Simulation summary

| Compound | Case | Theory | Remark | Result |
|---|---|---|---|---|
| O substituting for N in a stack of amorphous ZrO<sub>2</sub> sandwiched between TiN(001) electrodes | topmost electrode plane facing the oxide at interface 1, 5 Ti ligands, N<sub>s</sub> = 8.6×10¹³ cm⁻² | DFT-PBEsol | one site in one model; not checked against measurements | E^f at E<sub>F</sub> of the metal electrode, vs. O<sub>2</sub> and N<sub>2</sub> molecules -2.11 eV |
| Al on Ti's site in a stack of orthorhombic Hf0.5Zr0.5O2 between TiN(111) electrodes with 5.6 more O per nm² | in the electrode's outer plane at interface 1, at a site bonded to 3 N + 3 O, 6.3×10¹³ per cm² | DFT (r2SCAN) | one site in one model; not checked against measurements | defect formation energy, Fermi level at that of the electrode, fcc Al and hcp Ti references 1.30 eV |
| an O vacancy in a stack of monoclinic HfO2(010) between Mo(110) electrodes with 5.6 more O per nm² | 6.8 Å from the electrode's outer plane at interface 1, in the monoclinic HfO2, at a site bonded to 4 Hf, 9.4×10¹³ per cm² | hybrid DFT (HSE06) | one site in one model; not checked against measurements | defect formation energy for electrons exchanged with the electrode Fermi level, with respect to O<sub>2</sub> molecules 6.47 eV; energy cost of moving oxygen from this site to an interstitial site deep in the electrode (negative when favourable) 5.97 eV; energy change on moving this site's O atom to the closer interface (negative if energetically favorable) 2.79 eV |
| F on O's site in a stack of amorphous SiO2 between TiN(001) electrodes with 1.7 more O per nm² | 2.0 Å from the electrode's outer plane at interface 1, at a site bonded to 2 Si + 1 Ti, 8.6×10¹³ per cm² | DFT (r2SCAN) | one site in one model; not checked against measurements | E^f at E<sub>F</sub> of the metal electrode, vs. F<sub>2</sub> and O<sub>2</sub> molecules 0.76 eV |